compound	symmetry	method	result
Li2SnP2O7	P-1	r2SCAN shifted to the HSE06 gap	n(0) 1.73; electronic dielectric constant 3.01; index of refraction n for 589 nm light 1.76; optical anisotropy Δn in the long-wavelength limit 0.022; Δn(589 nm) 0.025; Abbe no. 36
Zn5PdLa2	Cmcm, #63	r²SCAN	average net Bader charge per La atom 1.46 e; average net Bader charge per Pd atom -1.21 e; average net Bader charge per Zn atom -0.34 e